Computed values

cesium silver selenide Cs3AgSe2 [R-3c, #167] by r2SCAN+rVV10 => crystal density 4.21 g cm⁻³, formation energy with respect to competing phases -11 meV per atom, cohesive energy 2.88 eV per atom
ilmenite silver bismuthate by DFT-r2SCAN => crystal density 8.23 g cm⁻³, formation energy with respect to competing phases 61 meV per atom, cohesive energy 3.40 eV per atom, Fermi-level density of states 0.15 per eV per atom [experimental value: density 8.18 g/cm³ (ilmenite-type, 296 K, from unit cell, neutron powder diffraction)]
CaCu3Ga2 [P6/mmm] by DFT-r2SCAN => crystal density 6.44 g cm⁻³, formation energy with respect to competing phases 16 meV per atom, cohesive energy 3.52 eV per atom, Fermi-level density of states 0.36 per eV per atom
orthorhombic copper zinc silicon selenide by DFT-r2SCAN => crystal density 5.27 g cm⁻³, formation energy with respect to competing phases 4 meV per atom, cohesive energy 3.49 eV per atom [experimental value: density 5.25 g/cm³ (orthorhombic, calculated from lattice parameters)]